DD-r2SCAN predicts that the F–B complex (F_C–B_C) in 4H-silicon carbide (space group P6₃mc) (minimum-energy configuration at every charge state) (remark: not checked against measurements) has a lowest eigenvalue of the elastic dipole tensor in charge state +2, with the Fermi level at the VBM (positive for lattice expansion) of 4.0 eV, a middle principal elastic dipole moment at charge +2, Fermi level at VBM (sign convention: positive expands the crystal) of 17.1 eV and a highest elastic dipole principal value for the defect with charge +2, Fermi level at the top of the valence band (expansion positive) of 19.0 eV.
HSE06 gives C on O's site next to interstitial H in monoclinic HfO2 (space group P21/c) (in its lowest form at each charge) (remark: not checked against measurements) a lowest eigenvalue of the elastic dipole tensor in charge state +1, with the Fermi level at the VBM (positive for lattice expansion) of -0.9 eV, a middle principal elastic dipole moment at charge +1, Fermi level at VBM (sign convention: positive expands the crystal) of 5.3 eV and a highest elastic dipole principal value for the defect with charge +1, Fermi level at the top of the valence band (expansion positive) of 9.3 eV.